DFT results

Within PBE0@PBE, an In2AlGaP4(010) slab (space group Cm, #8) (thickness t = 6.1 Å) is found to have a calculated E_gap of 1.9 eV. When bulk Al0.25Ga0.25In0.5P (alloy, F-43m) is measured, the band gap is 2.25 eV (disordered alloy, at direct-indirect crossover composition).
Within PBE+D3(BJ), a sheet of MgZnBr4 (space group C2/m) (1 layer) is found to have a VBM depth below vacuum of 7.1 eV.